{"compound": "KNbO3", "space_group": "Pm-3m", "method": "DFT (PBE)", "calculated E_gap [eV]": 1.57}
{"compound": "YAlO3", "space_group": "R-3c", "method": "DFT-LDA", "calculated E_gap [eV]": 4.95}
{"compound": "NaInSe2", "space_group": "#166", "system": "P-for-Se substitution, 1-in-14 replacement", "method": "DFT (PBEsol)", "calculated largest spacing between adjacent energy levels near the Fermi level [eV]": 0.907, "calculated gap between the highest occupied and lowest unoccupied levels [eV]": 0.000}
{"compound": "MnFePdNi(110) surface", "space_group": "#25", "system": "8.5 Å slab", "method": "DFT-LDA", "net magnetic moment μ [μB per atom]": 1.91}
{"compound": "CoNi3Si8", "space_group": "#221", "method": "DFT (PBEsol)", "cell parameter a [Å]": 5.354}
{"compound": "LaYSc2O6", "space_group": "#31", "method": "TPSS", "remark": "doubtful: it includes the strain energy of another functional's geometry", "formation energy [eV per atom]": -3.61}
{"compound": "ordered AlP0.2As0.8", "space_group": "#44", "method": "DFT (PBE)", "lowest Γ-point phonon frequency excluding acoustic modes (imaginary reported as negative) [1/cm]": 77.48}
{"compound": "ZrWN2", "space_group": "#174", "method": "r2SCAN meta-GGA", "remark": "doubtful", "formation energy [eV per atom]": -1.17}
{"compound": "Ga4P3As", "space_group": "R-3m", "system": "Si substituting for As, 1 in 4", "experiment": "GaP0.75As0.25 (alloy, F-43m): band gap = 2.12 eV (300 K, indirect, single-crystal epitaxial film, optical measurement)", "method": "PBE+D3", "calculated largest spacing between adjacent energy levels near the Fermi level [eV]": 0.327, "calculated gap between the highest occupied and lowest unoccupied levels [eV]": 0.000}
{"compound": "Ta4NbVN6", "space_group": "P3", "method": "MACE-MPA-0 (machine-learned potential)", "Hill-averaged shear modulus G_H [GPa]": 81.28, "polycrystalline Young's modulus (Hill) [GPa]": 219.3, "highest zone-center phonon frequency of the computed cell [1/cm]": 517.2, "formation energy referenced to the P-6 phases of Ta5VN6 and Nb5VN6 [meV atom⁻¹]": -6.851, "ν_H": 0.349, "v_L (polycrystal) [km/s]": 5.394}
{"compound": "CuO(101) surface", "space_group": "#131", "system": "5.1 Å slab", "experiment": "CuO (C2/c): work function = 5.34 eV (photoemission)", "method": "r2SCAN meta-GGA", "work function φ [eV]": 5.57}
{"compound": "AlB2-type NbB2(11-20) surface", "space_group": "#191", "system": "7.7 Å slab", "method": "DFT (PBEsol)", "mean NN distance [Å]": 1.971, "separation of the film's two opposite outermost atomic planes [Å]": 6.181, "shortest interatomic distance d_min [Å]": 1.724}